formula & space group & system & functional & remark & result \\
\hline
Si & - & complex of an interstitial O atom and substitutional In, spin magnetic moments of 1 and 0 μB in charge states 0 and -1, respectively & hybrid DFT (HSE06) & the pair isn't bound at some charges & offset ΔQ of the potential energy curve minima for charge states 0 and -1 4.53 amu^½ Å; largest atomic displacement between the 0 and -1 charge states 0.87 angstrom \\
corundum (Al2O3) & - & complex of a vacant O site and Ga at the Al position, spin magnetic moments of 0 and 1 μB in charge states +2 and +1, respectively, metastable in charge state +2 & DD-r²SCAN & one charge is never the lowest (negative U) & offset ΔQ of the potential energy curve minima for charge states +2 and +1 2.80 amu^½ Å; largest atomic displacement between the +2 and +1 charge states 0.29 angstrom \\
quartz (SiO2) & P3_221, No. 154 & complex of a vacant Si site and Sn at the Si position, spin magnetic moments of 0 and 1 μB in charge states 0 and -1, respectively & HISS & the same atoms are lower as another defect & offset ΔQ of the potential energy curve minima for charge states 0 and -1 7.20 amu^½ Å; largest atomic displacement between the 0 and -1 charge states 1.11 angstrom \\